Computed values

At the RPBE//r2SCAN+rVV10 level, the etch step (*Ge)GeBr3 + HBr(g) → *GeH + GeBr4(g) (HBr breaking the last Ge-Ge back bond; once the site has reacted with 2 HBr) on (2×1)-reconstructed Ge(100) surface with each dimer atom capped by a single Br (1.28 nm² cell) (remark: not checked against measurements; includes the strain of a crowded layer) shows a binding energy of the reactant to the surface (negative if bound) of 0.07 eV.
According to DFT-HSE06, substitutional Zr on the Sc site complexed with H in an interstitial position in cubic Sc$_{2}$O$_{3}$ (in its lowest form at each charge) (remark: the pair may not be bound; not checked against measurements) has a Fermi level above E$_{V}$ at which the stable charge state changes between +2 and 0, for a hydrostatic volume change of -1.5% of 3.447 eV, a Fermi level above E$_{V}$ at which the stable charge state changes between +2 and 0, for a hydrostatic volume change of +1.5% of 3.465 eV, a (+2/0) transition level above the valence band maximum under -2% biaxial (001) in-plane strain, for the lowest-energy orientation of 3.425 eV, a (+2/0) transition level above the valence band maximum under +2% biaxial (001) in-plane strain, for the lowest-energy orientation of 3.404 eV, a (+2/0) charge transition level above the VBM at -1% strain under uniaxial stress along [110], most favorable defect orientation of 3.445 eV and a (+2/0) charge transition level above the VBM at +1% strain under uniaxial stress along [110], most favorable defect orientation of 3.441 eV.
According to HSE06 on r2SCAN geometries, an O atom (bonded to 3 In; 2.69 Å from the defect) at an O vacancy holding one H (charge +1; as H on metal; the missing O was bonded to 2 In and 2 Ga; nearest metals Ga at 2.0 Å, In at 2.0 Å, In at 2.2 Å, Ga at 2.5 Å and Ga at 3.7 Å) in amorphous In-Ga-O with In:Ga = 2:1 (remark: such values missed their lab check; a learned potential made the glass) has a C_Q(¹⁷O) of 5.15 MHz.
At the DFT-r2SCAN level, substitutional Cr on the In site in InP (in its lowest form at each charge) shows a principal value of the isotropic elastic dipole tensor, P, for q = +1 and E$_{F}$ = E$_{VBM}$ (positive = expansive) of -5.6 eV.
At the HSE06 on r2SCAN geometries level, an O atom (bonded to 1 In and 3 Zn; 2.92 Å from the defect) at an O vacancy holding two H (charge +2; as one H on metal and a hydroxyl; the missing O was bonded to 2 In and 2 Zn; nearest metals Zn at 2.2 Å, In at 2.2 Å, Zn at 2.3 Å, In at 2.6 Å and In at 2.9 Å) in amorphous In-Zn-O with In:Zn = 2:1 (remark: such values missed their lab check; a learned potential made the glass; includes a lasting rearrangement of the glass) shows a C_Q(¹⁷O) of 4.05 MHz.
At the DFT-r2SCAN level, the 12 O atoms (those within 4 Å of the defect) at an O vacancy (charge 0; the missing O was bonded to 3 Ga; nearest metals Ga at 1.2 Å, Ga at 1.7 Å, Ga at 2.6 Å, Ga at 3.1 Å and Ga at 3.1 Å) in amorphous Ga-Zn-O with Ga:Zn = 5:1 (remark: not checked against measurements; a learned potential made the glass; includes a lasting rearrangement of the glass) shows a mean O 1s ΔBE (initial state, same atoms, defective minus defect-free) of -0.15 eV.
At the PBEsol + non-self-consistent spin-orbit coupling on rescaled r2SCAN geometries level, an unsupported Ø 1.18 nm nanowire with [2-1-10] axial orientation, made of NbSi$_{2}$ in #180 (36 atoms per repeat, as Nb12Si24) (remark: partly reconstructed from the ideal cut; functionals differ widely on its moments; its moments gain little, and may vanish with more k-points; run without spin, though it may be magnetic) shows a g(E$_{F}$), electronic density of states per atom at the Fermi level of 0.391 states/(eV atom).
According to HSE06 on r2SCAN+rVV10 geometries, a slab model of the orthorhombic Pca21 ZrO$_{2}$ (001) surface (free-standing, 2 cation layers) (polar axis c, with 2 H2O taken up on each face per 27 Å² cell) (remark: not checked against measurements; includes the effect of the field from its faces' net charge; it may have no barrier to the lower form; only metastable) has a surface excess energy per unit area relative to the parent crystal and gaseous H$_{2}$O at 0 K, averaged over both sides of 0.022 J/m^2 and an excess energy over the bulk monoclinic (P21/c) polymorph and free H$_{2}$O molecules at 0 K of 81.1 meV per cation.
At the DFT (LDA) level, tetragonal P42/nmc ZrO$_{2}$ with Ho substituting 12.5% of the cation sites and charge-compensating vacancies on 3.12% of the O sites (stress-free, one quasi-random Zr28Ho4O62 cell) (remark: not checked against measurements) shows a shortest cell edge in the pseudocubic setting of 5.066 Å, an intermediate pseudocubic lattice parameter of 5.070 Å and a longest edge of the pseudocubic cell of 5.087 Å.
According to r2SCAN+rVV10//rev-vdW-DF2, COOH adsorbed on a (111) rhodium surface already carrying 1.9 ethylcyclopentadienyl ligands per square nanometer (1.57 nm² cell) (remark: the same calculation in rev-vdW-DF2 missed its lab check on clean surfaces; the slab's lower magnetic state isn't used; the clean surface's cell may differ in width) has a weakening of adsorption relative to the clean surface (positive if weaker) of -0.03 eV.
According to RPBE-D3//r2SCAN+rVV10, EtSH adsorbed on AlN(10-10), with one F on each top Al and one H on each top N (coverage 1.08 per nm², intact) (remark: not checked against measurements) has an adsorption energy, defined as E(adsorbate/surface) − E(surface) − E(free adsorbate) of -0.61 eV.
According to r2SCAN-D4/SMD//B3LYP-D4, the attack of aqueous HF$_{2}$⁻ that breaks the Si–Si bond of the Si cluster model SiH$_{3}$-SiH$_{3}$ (2 further explicit waters, etchant at 1 mol/L, an alternative to the lowest path found, associative path) (remark: this method missed its lab check) has a largest free energy barrier at 25 °C measured from the reactants or any preceding minimum of 89.0 kJ mol⁻¹.
According to transition-state theory on rev-vdW-DF2, an isolated Ir atom adsorbed on the basal plane of single-layer 1T-HfS$_{2}$ (remark: the same calculation in r2SCAN+rVV10 missed its lab check on barriers; the prefactor is assumed, and may be tenfold off) has a jump rate per path along the easiest diffusion direction at 25 °C of 82000 s⁻¹, a jump rate per path along the easiest diffusion direction at 100 °C of 4e+06 s⁻¹, a jump rate per path along the easiest diffusion direction at 250 °C of 3.5e+08 s⁻¹ and a jump rate per path along the easiest diffusion direction at 400 °C of 4.6e+09 s⁻¹.
According to r2SCAN molecular dynamics, one impact of a neutral 50 eV Ar atom on α-quartz SiO$_{2}$(0001), geminal silanol density 9.7 nm⁻², loaded with 2.8 nm⁻² HF (incident along the normal, on a line that passes 1.49 Å from H 2.4 Å above the top and 1.65 Å from O 1.6 Å above the top, slab at 0 K) (remark: not checked against measurements; one trajectory, not a mean) has an exit angle of the H2O (loose before the impact) ejected from the front (from the normal) of 31 degrees.
According to r2SCAN on r2SCAN+rVV10 geometries, a Si atom (bonded to N and 3 C) of intact adsorbed SiMe3(NMe2) on adsorbate-free Ta(110) (coverage 0.81 per nm²) has a Bader effective charge of silicon in the ground state of 2.83 e, a final-state Bader charge of Si, including the core-hole charge of 2.04 e and a ΔN$_{Bader}$ of the adsorbate (core-hole state minus ground state, overestimates charge transfer) of 0.44.
At the harmonic transition-state theory on RPBE//rev-vdW-DF2 level, the surface reaction HN(CH$_{3}$)$_{2}$_ads → N(CH$_{3}$)$_{2}$_ads + H_ads on Ti$_{5}$Si$_{3}$(0001), Si/Ti termination (remark: the program warned about an electronic state) shows a log10(k$_{1}$/s⁻¹), forward step, T = 200 °C of 6.4, a log10(k$_{1}$/s⁻¹), forward step, T = 300 °C of 7.6, a log10(k$_{1}$/s⁻¹), forward step, T = 400 °C of 8.5, a log10 of the reverse rate constant in s⁻¹ at 300 °C, per site at unit coverages of -2.2 and a log10 of the reactive sticking coefficient at 300 °C of -4.2.